DFT results

hexagonal La2O3, Sn on the La site (Sn(La)), charge -2, spin 1/2, about C1 symmetry, nucleus: La with 7 O at 2.34 to 3.04 Å, 3.67 Å from the atom with the most spin by PBEsol on HSE06 geometries (remark: this charge is never the stable one) → Voronoi spin population of the atom 0.054 electrons
diamond-cubic Ge (Fd-3m), Ga on Ge's site next to N on Ge's site, at the measured lattice, charge -1, spin 1/2, about C3v symmetry, nucleus: Ge with 4 Ge at 2.45 to 2.46 Å, 8.27 Å from the atom with the most spin, mean of 6 alike by DD-PBE0 on HSE06 geometries (remark: the cell is far too small for this state; sensitive to the k-mesh) → Voronoi spin population of the atom 0.009 electrons
alpha-Al2O3 (#167), pair made of N on the O site and Zn on the Al site (N(O)–Zn(Al)), q = -1, S = 1/2, approximately C1 symmetry by DD-PBE0 on HSE06 geometries → total spin-up minus spin-down population of the Al atoms 0.00 electrons, total spin-up minus spin-down population of the N atoms 0.81 electrons, total spin-up minus spin-down population of the O atoms 0.14 electrons, total spin-up minus spin-down population of the Zn atoms 0.04 electrons
amorphous ternary oxide containing indium and zinc in a mole ratio of 1 to 3, H atom (of a hydroxyl; nearest O at 0.974 and 2.15 Å; its O has Zn at 2.05 Å (which has 4 O), In at 2.23 Å (6 O), In at 2.27 Å (4 O)) at interstitial H (charge -1; as a hydroxyl; nearest metals In at 2.6 Å, Zn at 2.7 Å, In at 2.7 Å, Zn at 2.9 Å and Zn at 2.9 Å) by r²SCAN (remark: such values missed their lab check, which had only other elements; a learned potential made the glass; it may ionize in a larger cell; metals trap two of the electrons, and in HSE06 such forms are almost never as stable as charge +1; includes a lasting rearrangement of the glass) → ²H quadrupole coupling constant C_Q 0.274 MHz, asymmetry parameter η of the electric field gradient tensor 0.02
amorphous HfAl2O5, reaction Al-O + H2 → Al-H + H-O of one molecule with one Al-O bond, at one 1.82 Å bond picked as typical, with the attacked Al bonded to 5 O, and the leaving O to 3 Al at angles of 98° and 132° to the bond by PBE0-D3(BJ) on r2SCAN+rVV10 geometries (remark: a learned potential made the glass) → calculated Γ-point band gap of the cell before the molecule is introduced 6.57 eV, calculated Γ-point electronic gap of the cell in the initial state (molecule in place, not yet reacted) 6.59 eV
chlorinated monoclinic HfO2(-111) bearing Cl at 2.3 terminal and 6.9 bridging sites per nm², F atom (bonded to 2 Hf of the surface) of reacted HF (split into F (on Hf) and H (on Cl)), adsorbed at a surface density of 0.76 × 10¹⁴ per cm² by r2SCAN ΔSCF on r2SCAN+rVV10 geometries (remark: not checked against measurements; other products may be lower) → F 1s binding energy shift relative to F bonded to H in gas-phase HF -3.07 eV, initial-state term of ΔEB(F 1s) relative to F attached to H in HF gas 0.92 eV, final-state term of ΔBE(F 1s) vs. gas-phase HF (reference F bonded to H) -3.99 eV
MgO (Fm-3m), Fe on Mg's site, charge +1, 5 unpaired electrons by r2SCAN + T-matrix (remark: not checked against measurements; the defect's scattering is probably a little low; a charged defect's resonance can depend on the cell's size; leaves out scattering by the defect's spin or reorientation) → frequency of the lowest phonon-scattering resonance, sharp or broad, determined from scattering phase shifts 6.5 THz
bare β-Si3N4(0001), etch step Br2(g) → Br (on 1 N and 1 Si) + Br (on 1 Si) (Br2 breaking its Br-Br bond), 1.50 nm² cell by transition-state theory on r2SCAN+rVV10 (remark: not checked against measurements; a lower path may exist; the surface is metastable, as it has a lower form) → log10 of the rate constant in s⁻¹ for reaction from the adsorbed state at 25 °C 3.0, log10 of the rate constant in s⁻¹ for reaction from the adsorbed state at 250 °C 7.1, log10 of the rate constant in s⁻¹ for reaction from the adsorbed state at 600 °C 9.2
In-Ga-Zn oxide (amorphous, 3:2:1 metal atomic ratio), In atom (with a share of the trapped electrons; neighbours O at 2.11, 2.12 and 2.17 Å; nearest metal In at 2.90 Å; 3.02 Å from the defect) at interstitial H (charge -1; as a hydroxyl; nearest metals Ga at 2.4 Å, In at 2.5 Å, In at 2.8 Å, In at 3.0 Å and In at 3.6 Å) by r²SCAN (remark: such values missed their lab check, which had only other elements; a learned potential made the glass; it may ionize in a larger cell; metals trap two of the electrons, and in HSE06 such forms are almost never as stable as charge +1) → ¹¹⁵In quadrupolar coupling constant C_Q 129 MHz, asymmetry parameter η of the electric field gradient tensor 0.74
bare Rh(111), surface Rh atom (bonded to H and 9 Rh, and to C and Pt of the adsorbate; 0.1 Å above the adsorbate-free surface's top heavy atom) beside intact adsorbed Pt(MeCp)Me3, coverage 1.01 per nm² by r2SCAN+rVV10 (remark: partly dissociated, with a bond stretched by over 18%) → Rh-H bond distance 1.88 Å, shortest Rh–Rh bond length 2.68 Å, longest Rh–Rh bond 2.76 Å, Rh(surface)-C(adsorbate) bond distance 2.29 Å, Rh(surface)-Pt(adsorbate) bond distance 2.74 Å
otherwise clean GaN(10-10), reaction SiH3* → SiH2* + H* (decomposition of an adsorbed fragment; the group's H moves to a surface Ga atom that is three or more bonds from its site, and its Si atom bonds to a surface N atom that is two bonds from its site) at two bonded surface atoms (Ga-H and N-SiH3), 1.32 nm² cell by transition-state theory on r2SCAN+rVV10 (remark: this method missed its lab check on barriers) → lg(k/s⁻¹) at 700 °C 5.7, lg(k/s⁻¹) at 900 °C 6.8, lg(k/s⁻¹) at 1100 °C 7.6
monoclinic Ga2O3, Se on the O site (Se(O)), on O bonded to 3 Ga at 1.91 Å on average, magnetization 0 μB per cell at charge +2 and 1 μB per cell at charge +1 by HISS (remark: a lower electronic state was found; one charge is never the lowest (negative U); one vibration describes it poorly; such values missed their lab check) → electron–phonon coupling strength (Huang–Rhys factor) in charge state +2, from the geometry of charge state +1 48, effective mode energy in charge state +2, one-dimensional +2/+1 configuration coordinate 56 meV, electron–phonon coupling strength (Huang–Rhys factor) in charge state +1, from the geometry of charge state +2 70, effective mode energy in charge state +1, one-dimensional +2/+1 configuration coordinate 33 meV